GGA-PBE gives a 2D slab of molybdenum sulfide selenide (remark: doubtful) a valence band maximum below the vacuum level of 5.4 eV.

GGA-PBEsol gives the (110) surface of MgCdS2 (P4/mmm) (13.3 Å film) an average nearest-neighbor distance of 2.606 Å, a z$_{max}$ − z$_{min}$ of the slab's atomic positions of 10.92 Å and a closest atom–atom distance of 2.497 Å.

GGA-PBEsol gives a neutral Ga-on-Se antisite (GaSe) in a sheet of ordered GaTe$_{0.5}$Se$_{0.5}$ (36-atom supercell) a cell spin magnetic moment of 0.999 Bohr magnetons and a maximum local spin moment of 0.137 Bohr magnetons.

GGA-PBE gives Bi$_3$YLu$_2$O$_9$ (No. 157) a conduction-band effective mass of 0.43 m_e.

PW91 gives the neutral Ga self-interstitial ($\mathrm{Ga_{i}}$) in Cu$_2$ScGaO$_4$ (No. 164) (32-atom supercell) (remark: doubtful) a cell spin magnetic moment of 0.102 Bohr magnetons and a maximum local spin moment of 0.022 Bohr magnetons.

PBEsol+D3 gives a 2D slab of BiSbI$_6$ (No. 146) (3 monolayers) a conduction band minimum below the vacuum level of 3.8 eV.

PET-OMat-S (machine-learned potential) gives Hf$_2$NbCN$_2$ (No. 25) a formation energy from the elements of -1.3 eV per atom.

GGA-PBE predicts that AuCu$_3$Sn$_4$ (No. 164) has an electronic DOS in a window of about ±0.4 eV centered on the Fermi energy of 0.329 states/eV per atom.

PET-MAD-S 1.6 (machine-learned potential) predicts that a neutral vacant O site (VO) in cupric oxide (No. 131) (32-atom supercell, Cu-rich conditions) has a ΔE$_f$ of 0.8 eV.

MACE-MPA-0 (machine-learned potential) gives Co2PBr (P-6m2) (remark: without LO-TO splitting) a top zone-centre optical mode of 271 cm-1.

PBE+D3(BJ) gives a neutral Bi-on-Te antisite (BiTe) (6-fold site) in ordered Bi$_2$S$_{1.5}$Te$_{1.5}$ (No. 2) (30-atom supercell, referenced to the pure elements) a ΔE$_f$ of 1.4 eV.

PET-MAD-S 1.6 (machine-learned potential) predicts that Pt2GeSi (Pmma) has a lowest optical phonon frequency at Γ (imaginary shown as negative) of 43.20 cm-1.

GGA-PBE predicts that the (1 0 0) facet of BiSbSe$_3$ (No. 62) (slab thickness = 11.6 Å) has a valence band maximum below the vacuum level of 5.3 eV.

vdW-DF-cx gives the (010) surface of Fe5CoNi2 (Cmm2) (9.6 Å film) an electronic DOS in a window of about ±0.2 eV centered on the Fermi energy of 1.090 states/eV per atom, a spin polarization ratio near the Fermi energy of -34.85 % and a maximum local spin moment of 2.949 Bohr magnetons.

r²SCAN gives GeSiO4 (P-421m) (remark: doubtful: it includes the strain energy of another functional's geometry) a formation energy from the elements of -2.4 eV per atom.

revPBE+D3(BJ) gives the (0001) facet of corundum-type indium oxide (No. 167) (slab thickness = 9.7 Å) (remark: doubtful: it includes the strain energy of another functional's geometry) a surface energy of 1.5 J/m².

GGA-PBEsol gives a (11-20) film of TaN (about 7 Å thick, with V for the outermost Ta) (remark: doubtful) an electronic DOS in a window of about ±0.2 eV centered on the Fermi energy of 0.388 states/eV per atom and a maximum local spin moment of 1.254 Bohr magnetons.

GGA-PBE predicts that the (1 0 0) facet of IrCu$_5$ (No. 12) (slab thickness = 18.8 Å) has a work function Φ of 5.0 eV.

HSE03 predicts that a sheet of Sb2SeTe2 (R3m) (2 layers) (remark: doubtful) has a valence band maximum below the vacuum level of 5.0 eV.

GGA-PBE gives HfSi$_3$C$_4$ (No. 156) a volume per atom of 12 Å³/atom.

GGA-PBEsol gives a neutral vacant Te site (VTe) in a sheet of indium monotelluride (36-atom supercell) a conduction band minimum below the vacuum level of 4.6 eV.

GGA-PBE gives a neutral vacant Te site (VTe) in HfMoS$_3$Te (No. 156) (24-atom supercell) (remark: doubtful) an electronic DOS in a window of about ±0.4 eV centered on the Fermi energy of 0.395 states/eV per atom.

PET-MAD-S 1.6+D3(BJ) (machine-learned potential) predicts that the (11-20) facet of ordered In$_{0.75}$Ga$_{0.25}$N (No. 160) (slab thickness = 8.6 Å) has a surface energy of 1.6 J/m².

vdW-DF-cx gives the (11-20) facet of TiHfCN (No. 160) (slab thickness = 4.7 Å) a work function Φ of 3.3 eV.

PBE+D4 gives LuInO$_3$ (No. 12) (remark: doubtful: it includes the strain energy of another functional's geometry) a formation energy from the elements of -2.5 eV per atom.

SevenNet-0 (machine-learned potential) gives CoNi$_3$Pd$_4$ (No. 166) a formation energy from the elements of 0.1 eV per atom.

MACE-MPA-0 (machine-learned potential) gives CoNi4Al2Si3 (Amm2) a Γ-point frequency of the computational cell's topmost phonon branch of 360.6 cm-1 and an energy of mixing ΔE$_{mix}$ (reference states: CoNi$_4$Al$_5$ and CoNi$_4$Si$_5$, both in space group Cmmm) of -46.12 meV atom⁻¹.

PBE+D3(BJ) gives the (1 0 0) facet of GaIn$_2$NAs$_2$ (No. 119) (slab thickness = 8.0 Å) (remark: doubtful: it includes the strain energy of another functional's geometry) a surface energy of 0.8 J/m².

PET-OMAD-S+D3(BJ) (machine-learned potential) gives Se$_5$S$_4$ (No. 1) a formation energy from the elements of 0.0 eV per atom.

GGA-PBEsol predicts that a neutral vacancy (VSi) in silicon-II (32-atom supercell, referenced to the pure elements) has a ΔE$_f$ of 1.1 eV. As measured, Si (Fd-3m) has a vacancy formation energy of 3.85 eV (neutral vacancy).

HSEsol predicts that Pb replacing Ge (PbGe) (site 1 of 2) in ordered Si$_{0.5}$Ge$_{0.5}$ (No. 186) (1 out of 16) has a calculated widest band gap in the vicinity of the Fermi level of 0.559 eV and a calculated energy of the lowest unoccupied state relative to the highest occupied state of 0.559 eV. Measurements on Si0.5Ge0.5 (alloy, amorphous) find an optical gap of 1.45 eV (film, hydrogenated a-Si,Ge:H, about 50 at.% Ge, glow discharge, Tauc plot).

PBE+D3(BJ) predicts that a 2D slab of indium(III) telluride (No. 166) (1L nanosheet) has a work function Φ of 5.3 eV.